Simulation summary

With N12, we obtain for a neutral Y self-interstitial (Y_i) in tetragonal YCuIn5 [P4/mmm] (28-atom host supercell) a DOS within ~0.4 eV of EF of 0.403 states/eV per atom.